Computed values

We ran HSE on C$_{15}$H$_{14}$O$_{4}$ (P$\bar{1}$) and found that its theoretical least direct gap is 4.05 eV and its theoretical band gap with spin-orbit coupling is 4.02 eV.